Mn6ZnGe6 in No. 191 was studied in r2SCAN + SOC, where its total spin magnetisation (μ₀M_spin) equals 0.91 T.